La7Mg5Hf3TaO24 in P1, (001) surface
functional: r²SCAN
surface energy γ: 1.31 J/m^2

Al31CuAs31I in R3m, compare: mixture
functional: RPBE
volume V from the Hammer–Hansen–Nørskov functional (RPBE): 24.23 Å³/atom
RPBE formation energy: -0.430 eV/atom

NaSi2P3 in C2/c
functional: the study of doping limits (r²SCAN, against HSE06's band edges)
p-type Fermi level limit above Ev: 0.31 eV
n-type doping limit (E_CBM − EF): -0.49 eV
doping limit (lesser of n-type and p-type): -0.49 eV

Nb10ZrCrTe16(10-1) slab in Pm, slab: large
functional: r²SCAN
energy of hydrogen adsorption with the regularized-restored SCAN (r²SCAN) functional: -0.68 eV

beta-TeO2 in Pbca
functional: r²SCAN+rVV10
formation energy: -1.11 eV/atom
lab value: formation enthalpy = -325.3 kJ/mol (tellurite, 298.15 K)

AlZn2SbTe2 in Cc, carriers: holes
functional: HSE06 with spin-orbit coupling where it matters, averaged at 300 K, over all directions
HSE06 mean hole effective mass mh*: 0.46 mₑ

La2BC in P21/m
functional: r²SCAN
mass density: 5.19 g/cm³
formation energy ΔEcp relative to the most competing phases: 34 meV/atom
E_coh per atom: 5.79 eV/atom
total density of states (TDOS) at EF: 0.59 per eV per atom

HfBeMgS4 in Pnma
functional: HSE
computed Eg^dir: 2.50 eV
computed Eg^SOC: 2.40 eV

AgCaSF in Pccm, Na_Ca
functional: the study of a defect (r²SCAN+rVV10, against HSE06's band edges)
defect formation energy E_f (EF at midgap, most favorable chemical potentials): -0.26 eV

InAg2O2 in R-3m
functional: r²SCAN
computed bandgap: 0.00 eV

Zr6Sc2Mg2C3N7 in P-3m1
functional: r²SCAN
modulus of elasticity in shear: 114 GPa
Young's modulus E: 288 GPa

Mg7Sn9F48 in R-3
functional: HSE
computed Eg^SOC: 4.03 eV

Al4Ga13Cs6Si4As13 in F-43m
functional: r²SCAN+rVV10
mass density: 4.99 g/cm³
E_coh per atom: 3.30 eV/atom
total density of states (TDOS) at EF: 0.207 per eV per atom

Mn2Ni4GaSn in P4/mmm, (001) surface
functional: r²SCAN
surface energy γ: 1.79 J/m^2

In2Li2GeSe6 in Cc
functional: the study of doping limits (r²SCAN+rVV10, against HSE06's band edges)
n-type doping limit (E_CBM − EF): 0.20 eV

Ta4SnO11 in P2/c
functional: r²SCAN
computed bandgap: 2.45 eV